DFT results

compound; symmetry; system; theory; electron effective mass m* [m0]; measured
SiO2; Cc, monoclinic; ε = -3.6% along [010], all other strain components zero; DFT-r2SCAN; 0.54; SiO2 (amorphous): electron mass = 0.5 m_e (film, tunnelling effective mass, thermally grown thin oxide, Fowler-Nordheim tunnelling)
Sn4S7Se; R3m; +2.4% biaxial strain in the (0001) plane; DFT-PBEsol; 0.36; -